DFT results

gaseous TaCp(CO)4 | PBE0-D3(BJ) | shortest Ta-C distance from centre to ligand 2.062 angstrom | max. Ta-C bond length in the coordination sphere of the central Ta 2.434 angstrom | central-atom Ta partial charge, IAO scheme 0.46 e | Bader atomic charge at the Ta centre 1.80 e